Computed values

Formula & Case & Method & Remark & Minimum bond length from adsorbed-species hydrogen to surface silicon [Å] \\
\hline
hydrogen adatom on Si-terminated CoSi$_{2}$(111) bearing 6.1 preadsorbed Si atoms per square nanometre & cell cross-section 1.49 nm^2 & rev-vdW-DF2 & the surface itself rearranges & 1.50 \\